Calculated properties

Formula, Symmetry, System, Functional, Remark, Result
"V_O near the SiO2/4H-SiC interface, polar (0001) and (000-1) faces", -, "2.6 Å into the amorphous SiO2 from interface 2, the C face, (000-1), of 4H-SiC against SiO2, total charge 0, reaction: Si-Si + H2O → Si-OH + H-Si", r²SCAN+rVV10, one path at one site in one model; the reactants have a lower arrangement; not checked against measurements, initial-state energy relative to the isolated neutral site and gas-phase H2O -0.29 eV
amorphous oxide of In and Ga in the atomic ratio 1:1, -, "O atom (bonded to 3 In and 1 Ga; to 3 In without the defect; 2.19 Å from the defect) at an O vacancy holding two H (charge 0; as two H on metals; the missing O was bonded to 2 In and 1 Ga; nearest metals Ga at 1.7 Å, In at 2.2 Å, In at 2.2 Å, In at 3.6 Å and Ga at 3.7 Å)", r2SCAN, not checked against measurements; a learned potential made the glass; with the core hole its sign may differ, "initial-state O 1s binding energy relative to the average for oxygen in the defect-free film -0.13 eV; O 1s BE shift (initial state only, same atom, defective minus pristine) 0.15 eV"
"hydroxylated α-cristobalite SiO2(101) (4.9 OH/nm², single silanols)", -, "etch step (*O)2Si(OH)2 + H2O(g) → (*O)Si(OH)3 + *OH (H2O breaking the Si-O back bond, with a neighbouring group of the surface as the proton's relay; once the site has reacted with 1 H2O), simulation cell of 1.63 nm²", HSE06-D3(BJ)//r²SCAN+rVV10 with a CCSD(T) cluster correction, r2SCAN+rVV10 missed its lab check on barriers; a higher saddle may lie on the way, E_act (adsorbed reactants → TS) 2.18 eV; E(TS) − E(separated reactants) 1.51 eV; back-reaction barrier 1.55 eV
SiC, P63mc, "B on Si's site at the Si core of the Frank partial of vacancy type, 4H polytype, Burgers vector 1/4[0001], line along ⟨11-20⟩, fault plane (0001), lowest core structure found, one defect per 12.3 Å of line", HSE06 on r²SCAN geometries, the same calculation in r2SCAN missed its lab check in Si, "defect–dislocation interaction energy, attraction counted as positive, Fermi energy 0.59 eV above the valence band edge 3.26 eV; defect–dislocation interaction energy, attraction counted as positive, Fermi energy 2.27 eV above the valence band edge 1.00 eV"
gas-phase conversion of Al(C2H5)F2 to AlF3 via protonolysis by HF with release of C2H6, -, -, transition-state theory with Eckart tunneling on r²SCAN-D4//ωB97X-D3(BJ), "the same calculation in ωB97M-V missed its lab check on rates; overstated, as the saddle lies below the reactants", log₁₀[k_∞(100 °C)/(cm³ molec⁻¹ s⁻¹)] -9.3; log₁₀[k_∞(200 °C)/(cm³ molec⁻¹ s⁻¹)] -9.5; log₁₀[k_∞(300 °C)/(cm³ molec⁻¹ s⁻¹)] -10.0; log₁₀[k_∞(400 °C)/(cm³ molec⁻¹ s⁻¹)] -10.3
c-boron nitride, -, Ir-on-B substitution (Ir_{B}), DD-RSH-CAM, "spin-orbit coupling matters here, and is left out; less sure for a partly filled d or f shell", (-/2-) level relative to the valence band maximum 6.08 eV; (-/2-) level's depth below the conduction band minimum 0.46 eV
Zn3MgSe4, "P-43m, #215", "Au interstitial (Au_{i}), ordered alloy, chemical potentials referenced to the elemental phases", r²SCAN with HSE06 band edges, a lower state may be missing; not checked against measurements, formation energy (E_F = E_g/2) 1.78 eV; most stable charge state with the Fermi level at midgap 1 e
"thermal ALD of Mo5Si3 on Si-terminated Mo5Si3(110) from Mo((CH3)3CN)2(N(CH3)2)2, then SiH4, then H2", -, "doses: 10 Pa for 2 s then 100 Pa for 10 s then 100 Pa for 10 s, with 5 s purges", a mean-field microkinetic model on optB88-vdW//rev-vdW-DF2 (worse than guessing on published processes), "this model missed its lab check; growth from the precursor alone may be false; the model has no sink for the precursor's carbon, so any that stays limits growth; saturation is unsure, as dense layers rebuild the surface; no growth of Mo5Si3, with solid Si3N4 favoured; that may be false, as this functional puts deposition too far uphill", net areal density of Mo atoms added per cycle at 300 °C 0.00 atoms/nm²; net areal density of Si atoms added per cycle at 300 °C 0.00 atoms/nm²; net areal density of Mo atoms added per cycle at 400 °C 0.00 atoms/nm²; net areal density of Si atoms added per cycle at 400 °C 0.00 atoms/nm²
isolated Fe adatom at the A step of stepped Rh(111) (square microfacet), -, -, transition-state theory on RPBE with PBEsol's prefactor, the same calculation in r2SCAN+rVV10 missed its lab check on barriers, "hopping rate per path along the step edge, at its foot, at 25 °C 3600 s⁻¹; hopping rate per path along the step edge, at its foot, at 100 °C 260000 s⁻¹; hopping rate per path along the step edge, at its foot, at 250 °C 3.3e+07 s⁻¹; hopping rate per path along the step edge, at its foot, at 400 °C 4.8e+08 s⁻¹"
Na adatom on Ti(0001), -, -, PBEsol, the same calculation in r2SCAN+rVV10 missed its lab check on barriers; a barrier under about 0.01 eV isn't resolved; the program warned about an electronic state, lowest hopping diffusion barrier 0.003 eV
bare AlN (10-10) substrate, -, "C atom (in C4H10AlO; bonded to 3 H and Al) of reacted AlMe2(OiPr) (split into C4H10AlO (on Al and N) and CH3 (on Al)), adsorbed at an areal density of 0.59/nm²", HSE06 ΔSCF on r²SCAN+rVV10 geometries, not checked against measurements; other products may be lower, ΔE_B(C 1s) relative to gaseous Me2AlOiPr (reference C bound to 3 H and Al) -0.90 eV
α-aluminum(III) oxide, -, "complex formed by an Y-on-Al substitution and a Hf-on-Al substitution (Y_{Al}–Hf_{Al}), charge 0, spin 1/2, about C3 symmetry, nucleus: Al with 6 O at 1.84 to 2.01 Å, 3.53 Å from the atom with the most spin, mean of 3 alike", PBEsol on HSE06 geometries, the isotropic part lacks core polarization, isotropic hyperfine parameter a for ²⁷Al 2.22 MHz; ²⁷Al dipolar hyperfine coupling b (A_∥ = a_iso + 2b) 0.48 MHz
the second transition state in the aqueous oxidation of the Si-Si bond of Si(SiH3)2F-SiH3 (a cluster model of silicon) by ClO⁻, -, "3 further explicit waters, etchant at 1 mol/L, multistep oxidation; at this point: Si-O forms, Si-Si breaks and O-Cl breaks", B3LYP-D4/C-PCM, -, interatomic distance r(Si-Si) for the bond to the departing group 2.442 Å; absolute value of the imaginary frequency 372 cm^-1
Si(100)-2×1 with the dangling bond of every dimer atom saturated by one H, -, "etch step (*Si)2(*SiH)Si• + Br2(g) → (*Si)2(*SiH)SiBr + Br(g) (the dangling bond taking Br from Br2), simulation cell of 1.18 nm²", HSE06-D3(BJ)//r²SCAN+rVV10, not checked against measurements; without the halogen atom's spin-orbit coupling, E(separated products) − E(separated reactants) -1.51 eV
baddeleyite-type hafnium(IV) oxide, -, "complex formed by a Cu interstitial and a La-on-Hf substitution (Cu_{i}–La_{Hf}), charge -2, atom: Hf with 7 O at 2.12 to 2.29 Å and 1 Cu at 2.58 Å, 2.6 Å from the defect", r2SCAN, -, QTAIM atomic charge of Hf in the ground state 2.48 e; defect-induced change in the Bader charge on hafnium -0.18 e
the reaction Mo(N(CH3)2)4(NH2)* + H* → Mo(N(CH3)2)3(NH2)* + HN(CH3)2* on Mo/N-terminated β-Mo2N(001), -, -, rev-vdW-DF2, this method puts whole depositions too far uphill, ΔE_r (each adsorbed species calculated separately) -0.96 eV